{"compound": "V2NbCN2", "space_group": "Pm", "method": "LAK", "density of states within about 0.2 eV of the Fermi energy [states/eV per atom]": 0.212}
{"compound": "WMoN2", "space_group": "P3m1", "system": "-0.5% uniaxial strain along [11-20]", "method": "RPBE", "density of states within about 0.2 eV of the Fermi energy [states/eV per atom]": 0.668}
{"compound": "WMoRu₂Co₄", "space_group": "Amm2", "method": "BLYP", "density of states within about 0.2 eV of the Fermi energy [states/eV per atom]": 0.878}
{"compound": "antiperovskite Mn₃GaC", "space_group": "Pm3̄m", "system": "on the lattice of Mn3GaN", "method": "GGA-PBEsol", "density of states within about 0.2 eV of the Fermi energy [states/eV per atom]": 0.703, "spin polarization near the Fermi level [%]": -36.34, "maximum local spin moment [Bohr magnetons]": 1.302, "observed": "unstrained Mn3GaC (cubic perovskite type, Pm-3m): ordered moment 1.8 μB (for Mn, 4.2 K, antiferromagnetic state, neutron diffraction)"}
{"compound": "AlIn₂GaN₂As₂", "space_group": "P2", "system": "-1.6% uniaxial strain along [010]", "method": "GGA-PBE", "remark": "doubtful", "density of states within about 0.2 eV of the Fermi energy [states/eV per atom]": 0.130}
{"compound": "β-TaRu", "method": "GGA-PBEsol", "density of states within about 0.2 eV of the Fermi energy [states/eV per atom]": 1.492, "mean Fermi speed [10⁵ m/s]": 3.483}
{"compound": "WCrO₆", "space_group": "P4/mmm", "method": "AM05", "density of states within about 0.2 eV of the Fermi energy [states/eV per atom]": 0.412}
{"compound": "NbCr₃C₄", "space_group": "Pmmm", "method": "r2SCAN meta-GGA", "density of states within about 0.2 eV of the Fermi energy [states/eV per atom]": 0.464, "spin polarization near the Fermi level [%]": 60.84, "maximum local spin moment [Bohr magnetons]": 2.059}